Simulation summary

Calculations on C on Si's site near the interface of SiO2 on the polar faces of 4H-SiC (1.4 Å into the 4H-SiC from interface 2, the C face, (000-1), of 4H-SiC against SiO2, at a site bonded to 4 C) with HSE06 (remark: one site in one model) yield a net spin moment (charge state 0) of 0.00 μB, a length of the C atom's shortest bond, to C (charge state 0) of 1.651 Å and an intrinsic atomic orbital (IAO) charge of the C atom (charge state 0) of 0.08 e.

Calculations on Ru_Ga in alpha-GaN (charge +1) with r²SCAN + T-matrix (remark: not checked against measurements; the defect's scattering is probably a little low; a weak resonance can come from the cell's size) yield a resonant phonon-scattering frequency of 3.3 THz.

With HSE06 (partly with r²SCAN force constants) + T-matrix and Boltzmann transport, we obtain for N_O in alpha-Al₂O₃ in R-3c, no. 167 (charge -1, no free-carrier scattering, 1e20 defects/cm³) (remark: the same calculation in r2SCAN missed its lab check on dopants that give free carriers; the defect's scattering is probably a little low) a lattice thermal conductivity at 300 K (perpendicular to c) of 35.5 W/(m K) and a lattice thermal conductivity at 300 K (along c) of 37.2 W/(m K).

Calculations on HfHN adsorbed on Hf/N-terminated HfN(100) with rev-vdW-DF2 (remark: the program warned about an electronic state) yield a shortest bond from adsorbate Hf to surface N of 2.11 Å, a shortest bond from adsorbate Hf to surface Hf of 2.99 Å, a shortest bond from adsorbate H to surface Hf of 1.97 Å, a shortest bond from adsorbate N to surface Hf of 1.96 Å, a Hf-H bond length within the adsorbate of 2.15 Å and a Hf-N bond length within the adsorbate of 1.92 Å.

Calculations on W_Cu in Cu in Fm-3m, no. 225 with RPBE (remark: the same calculation in PBEsol missed its lab check) yield a relaxation volume of 5.1 Å³, a slope of the formation energy with tensile biaxial strain in the (111) plane of -52 meV/% and a slope of the formation energy with tensile strain under uniaxial stress along [100] of -7 meV/%.

With r²SCAN+rVV10, we obtain for the band of the O-H stretch of hydrogen-bonded OH bonded to Si (2 modes per cell) at the reacting site after the step O-H* + Si(nPr)(OMe)3 → O-Si(nPr)(OMe)2* + MeOH on amorphous SiO2 with 4.1 OH per nm² (1.5 nm² cell) (remark: one small patch, and a learned potential made the glass; the product may have lower forms) a mean length of the stretching bonds of 0.979 Å, a Cartesian force constant between the bond's two atoms (along the bond) of 40.8 eV/Å² and a hydrogen-bond length from H to O of 1.74 Å.

Calculations on the aqueous cleavage of the Si-O bond of Si(OH)3-OAs(OH)2 (a cluster model of arsenic-doped oxide) by HF with H3O⁺ (3 further explicit waters, etchant at 1 mol/L, its parts already together, associative path) with ωB97M-V/C-PCM//B3LYP-D4 (remark: this method missed its lab check; the change with temperature is unreliable) yield a log10 of the Eyring rate per bond in s⁻¹ (80 °C, 1 mol/L of preassociated etchant) of 3.6.

Calculations on CH₃CHCHC(ads) → CH₂CHCHC(ads) + H(ads) on TiSi(210) (Si termination, b < c < a setting) with harmonic transition-state theory on r²SCAN+rVV10//rev-vdW-DF2 (remark: the same calculation in rev-vdW-DF2 missed its lab check on barriers) yield a log10 of the forward rate constant in s⁻¹ (200 °C) of 2.7, a log10 of the forward rate constant in s⁻¹ (300 °C) of 4.4, a log10 of the forward rate constant in s⁻¹ (400 °C) of 5.6 and a log10 of the backward rate constant in s⁻¹ (300 °C, per site at unit coverages) of 8.1.

Calculations on a 4-layer stack of BN in Ab Ba Ac Ca stacking (sites lettered from the bottom, anions in capitals) with rev-vdW-DF2 with spin-orbit coupling (remark: not checked against measurements) yield a mean electrostatic potential at layer 2's atoms minus layer 1's (from the bottom) of 30.5 mV, a mean electrostatic potential at layer 3's atoms minus layer 2's (from the bottom) of 136.0 mV and a mean electrostatic potential at layer 4's atoms minus layer 3's (from the bottom) of -24.1 mV.

With r²SCAN-D4//ωB97X-D3(BJ), we obtain for the gas-phase ion-pair formation e⁻ + ReMe4 → ReMe3⁺ + CH3⁻ + e⁻ (remark: not checked against measurements) a thermochemical threshold energy at 0 K of 9.04 eV.

Calculations on one Ne atom in 7 at.% F-doped silica glass (SiOF) modeled as Si₃₆F₈O₆₈ (at one cell's lowest site, centred 3.12 Å from the nearest atom of the undisturbed glass, closest contact Ne to F 3.14 Å) with r²SCAN+rVV10 (remark: not checked against measurements; the glass is a bond-switching model) yield a solution energy (from the free gas, negative if bound) of -0.15 eV and a zero-point correction to the solution energy of 0.01 eV.

Calculations on Nb₃Ga₂ in P4/mbm, no. 127 (r2SCAN structure) with LAK + Boltzmann transport with a constant mean free path (remark: the same calculation in r2SCAN missed its lab check; so anisotropic that a polycrystal's value can lie far from the mean) yield an apparent carrier density from the size of the mean Hall coefficient at 295 K of 2.08 ×10²² cm⁻³ and a Hall mobility at 295 K per nm of mean free path of 1.64 cm²/(V s).